Compound	Case	Functional	Remark	Energy relative to AbbA BccB stacking [meV per unit cell]	Interlayer spacing between the facing atomic planes [Å]
bilayer of GaSe-type In2SSe (Se-In-In-S from the bottom) on GaSe-type In2SSe (S-In-In-Se from the bottom) in AbbA AbbA stacking	sites lettered from the bottom, anions in capitals	optB86b-vdW	not checked against measurements; sensitive to the choice of valence shells	84.85	3.745